PdTe (space group Fm-3m)
functional: AM05
remark: doubtful: it includes the strain energy of another functional's geometry
energy relative to the P63/mmc structure: 100.8 meV/atom

Ti4AuHgC2 (space group P-6m2, no. 187)
functional: PET-OMAD-S (machine-learned potential)
lowest optical phonon at the zone centre (negative if imaginary): 52.99 cm⁻¹